Computed values

DFT-PBEsol run on scandium monogermanide in Pnma finished: atomic volume = 19 Å³ per atom
DFT-PBEsol run on RuPdGa2 in Fm-3m, Au substituting for Ru, 1 in 8 finished: substitutional energy = 0.9 eV
DFT-HSE06 run on SnSi3 in P-4m2, neutral missing Si atom (next to 2 Si and 2 Sn), 32-atom cell finished: calculated widest band gap in the vicinity of the Fermi level = 0.395 eV, calculated electronic gap between occupied and empty levels = 0.395 eV
DFT (LDA) run on Cd5Zn5S8Te2 in P1, Tl at the Cd position (site 5 of 5), 1 in 10 (remark: doubtful: it includes the strain energy of another functional's geometry) finished: substitutional energy = 1.4 eV
WC run on (001)-oriented Ag2TlAsS4 surface in I222, 12.1 Å film finished: CBM depth below vacuum = 4.2 eV
OFR2 run on Mn2CoAl in F-43m, Zn at the Al position, 25% Zn (remark: doubtful: the run may have ended in a false, metastable or unconverged electronic or spin state) finished: total magnetization of the cell = 31 μB, largest atomic spin magnetic moment = 3.464 μB
DFT-PBEsol run on (101)-oriented WRh surface in P4/mmm, 11.2 Å film finished: work function Φ = 5.3 eV
DFT (LDA) run on V5Se2S2 in C2/m, (001) surface, 6.4 Å film finished: mean density of states in a window of roughly ±0.2 eV centred on EF = 0.855 states/eV per atom, spin polarisation near the Fermi level = 32.70 %, largest atomic spin magnetic moment = 1.534 μB
DFT-r2SCAN run on Sc3Cu2Ga9 in C2/m, Hf at the Sc position (next to 2 Cu and 10 Ga), 1 in 6 finished: mean density of states in a window of roughly ±0.4 eV centred on EF = 0.305 states/eV per atom
N12 run on In3Ga4P6As in Cm, neutral missing In atom (site 2 of 3), 28-atom cell, from the pure elements (remark: doubtful: it includes the strain energy of another functional's geometry) finished: ΔEf = 4.5 eV
SOGGA run on MgAc2O4 in I4/mmm finished: conduction-band effective mass = 0.48 m0
r2SCAN+SOC run on (110)-oriented Ta2Ru3IrAl2 surface in P4mm, 10.8 Å film (remark: doubtful: it includes the strain energy of another functional's geometry) finished: surface energy per unit area = 2.2 J m-2
DFT-r2SCAN run on Sc6WSb2 in P31m, neutral Sb vacancy, 27-atom cell finished: mean radial shift ⟨Δr⟩ of the defect's first neighbours (negative if inward) = 0.006 Å, largest atomic shift in the host crystal = 0.122 Å
DFT-PBEsol run on In2Al6AsSb7 in P3m1, Pb at the In position (next to 3 As and 1 Sb), 1 in 6 finished: substitutional energy = 1.0 eV
OFR2 run on Al5N2PAs2 in Imm2 (remark: doubtful: it includes the strain energy of another functional's geometry) finished: heat of formation = -0.7 eV/atom
PET-MAD-S 1.6 (machine-learned potential) run on (110)-oriented AuZn2Ga surface in P4/mmm, 4.9 Å film finished: surface energy per unit area = 0.5 J m-2
DFT-HSE06 run on Ge2SnCl7F in Cm finished: calculated energy band gap = 2.7 eV
PET-OMAD-S (machine-learned potential) run on Ag2Zn2AlGaSe6 in P1 finished: heat of formation = -0.5 eV/atom
DFT (LDA) run on Al2BiSbO8 in Cmmm, Si at the Al position, 1 in 4 finished: calculated widest band gap in the vicinity of the Fermi level = 1.149 eV, calculated electronic gap between occupied and empty levels = 0.000 eV
DFT-r2SCAN run on KTlAu2Te2 in P-3m1 finished: cell length a = 4.704 Å, c = 9.659 Å, mass per unit volume = 8.007 g/cm³, mean nearest-neighbor separation = 3.013 Å, minimum distance between any two atoms = 2.717 Å
r2SCAN+D4 run on GaAlO3 in Cm, neutral Ga-on-Al antisite (site 1 of 3), 30-atom cell, from the pure elements finished: ΔEf = 3.3 eV
DFT-r2SCAN run on Hf4GeC2P in P-6m2, (11-20) surface, 6.6 Å film finished: work function Φ = 3.4 eV
DFT-PBEsol run on TiVAl2 in I4/mmm finished: heat of formation = -0.3 eV/atom
DFT-PBEsol run on Pd2BiO4 in P-1, Sn at the Bi position, 1 in 4 finished: mean density of states in a window of roughly ±0.4 eV centred on EF = 0.225 states/eV per atom